crystal & symmetry & method & lightness in the CIE L*a*b* color space & CIELAB red-green coordinate a* & colour coordinate b* & chroma C* \\
\hline
rhombohedral Li₃In₂ & R-3m & r2SCAN & 77 & -3 & -4 & 5 \\
trigonal MgNi₂In₂ & P-3m1 & r2SCAN & 73 & -5 & -4 & 7 \\
Ba2RhPdGe & P4/nmm & r2SCAN & 69 & 4 & -1 & 4 \\
tetragonal YHfAl & P4/nmm & r2SCAN & 77 & 6 & 6 & 8 \\
orthorhombic VMo₃P₂ & Immm & r2SCAN & 80 & 0.00 & 2 & 2 \\
monoclinic CuZnP & C2 & r2SCAN & 74 & 1 & -3 & 3 \\
orthorhombic HfNiGe & Pnma & r2SCAN & 75 & 2 & 3 & 4 \\
BaZnAl & Cmcm & r2SCAN+rVV10 & 76 & 3 & 1 & 4 \\
tetragonal SrAl₃Si & I4mm & r2SCAN & 81 & -3 & 0.00 & 3 \\
RuRh5Pd2 & I4/mmm & r2SCAN & 92 & 0.00 & 3 & 3 \\
tetragonal TaPd₆Pt & I4/mmm & r2SCAN & 83 & 1 & 3 & 3 \\
LaScRuGe2 & I-4m2 & r2SCAN & 76 & 0.00 & 4 & 4 \\
full-Heusler ScPd₂Sn & - & r2SCAN & 71 & 10 & 11 & 15 \\
tetragonal ZrTi₂Ru₃ & P4/mmm & r2SCAN & 80 & 2 & -3 & 4 \\
tetragonal LiNi₂P₂ & I4/mmm & r2SCAN & 71 & 5 & 9 & 10 \\
hexagonal Mg₃PtAl₃Ge₂ & P-62m & r2SCAN & 81 & -2 & 5 & 5 \\
tetragonal CaPt₂Al₉ & I4₁/amd & r2SCAN & 85 & 1 & 1 & 2 \\
orthorhombic CaIrZn & Imma & r2SCAN & 79 & -2 & 9 & 9 \\
orthorhombic Sr₃Pt₃Ga₈ & Immm & r2SCAN & 80 & 2 & 4 & 4 \\
tetragonal CaRhPdP₂ & I-4m2 & r2SCAN & 73 & 5 & 2 & 6 \\
orthorhombic ordered NiRhGe₀.₅Si₀.₅ & Pmc2₁ & r2SCAN & 75 & 4 & 3 & 5 \\
Y3Ni4Ge4 & Immm & r2SCAN & 73 & 3 & -2 & 3 \\
orthorhombic SrLaRh₂Al₄ & Amm2 & r2SCAN & 74 & 5 & -1 & 5 \\
orthorhombic Pd₃GeSe & Pmc2₁ & r2SCAN & 77 & 3 & -2 & 3 \\
tetragonal BaAgZnSb₂ & I-4m2 & r2SCAN+rVV10 & 71 & 0.00 & -4 & 4 \\
Ca3MnAl3Si2 & P-62m & r2SCAN & 77 & -3 & 1 & 3 \\
tetragonal Co₂Zr₃B₂N₃ & I4/mmm & r2SCAN & 70 & 1 & -3 & 3 \\
monoclinic CoPd₂Te₆ & C2/m & r2SCAN+rVV10 & 84 & 1 & 2 & 2 \\
epsilon-HfH₂ & I4/mmm & r2SCAN & 76 & 0.00 & 3 & 3 \\
Zr3Pt12Al & P4/mmm & r2SCAN & 80 & 4 & -3 & 4 \\
orthorhombic Rh₂CuZn₈ & Immm & r2SCAN & 82 & 0.00 & 8 & 8 \\
monoclinic HfAgZn₁₁ & C2/m & r2SCAN & 81 & 1 & -2 & 2 \\